{"compound": "Ta3Cr", "space_group": "P4/mmm, no. 123", "method": "r²SCAN+SOC", "calculated bandgap energy [eV]": 0.00}